First-principles data

crystal, symmetry, functional, thin-film extinction coefficient (k) at λ = 365 nm, refractive index n of the film at 365 nm
Pd1 Sc1 Zn1, Cmcm, "r2SCAN, with independent particles", 1.99, 2.31